crystal; symmetry; system; theory; remark; result
Cr3AlB4; Pmmm, No. 47; -; r²SCAN+DMFT at 600 K with a fixed double counting, paramagnetic, with an assumed rate for phonons; with mostly assumed scattering; "DMFT-calculated specific electrical resistance at 600 K 86 μΩ cm; Seebeck coefficient S at T = 600 K from dynamical mean-field theory -3.6 μV K⁻¹"
CdZn4Te5; P3m1, No. 156; temperature: 300, mass of: Cd, mass: 24.3; Boltzmann equation in the hybrid HSE06, with Cd's mass set to 24.3; -; "coherence fraction κC/κL at 300 K (HSE06 phonon BTE, one element's mass changed) 1.70 %; relative contribution of four-phonon processes to the scattering of heat-carrying modes at 300 K, from the HSE06 Boltzmann transport equation with the atomic mass of one element modified 17.3 %; phonon mean free path at 50% cumulative lattice thermal conductivity at 300 K (BTE, HSE06, one element's mass changed) 263.9 nm; a-axis lattice thermal conductivity at 300 K (BTE, HSE06, atomic mass of one element modified) 10.09 W/mK; b-axis lattice thermal conductivity κ_lat at 300 K with mass substitution on one element (HSE06, phonon BTE) 10.09 W/mK; κph parallel to c at 300 K from the Peierls–Boltzmann equation at the HSE06 level, with one element assigned a different mass 7.18 W/mK"
YHf2Ru3; P-3m1; -; r²SCAN, with independent particles; -; "optical constant k of the film at 193 nm 2.44; refractive index n of the film at 193 nm 1.99; absorber thickness for OD = 3 at λ = 193 nm 43 nm"
AcNi2Si2; C2/c, No. 15; -; r²SCAN; -; computed band gap Eg 0.0 eV
PbCu2FeSe4; I-42m; -; Boltzmann equation in r²SCAN; -; r2SCAN average phonon linewidth-to-frequency ratio at 300 K 2.4 %
Ca2AsBr; R-3m, No. 166; -; HSE06; -; computed minimum direct energy gap 2.26 eV
Y3CoO6; Cmc21, No. 36; -; r²SCAN; -; frequency of the softest optical mode at the Brillouin-zone center 95 1/cm
BiMn2O6; P-31m, No. 162; (0001) face; r²SCAN; -; work function φ 5.1 eV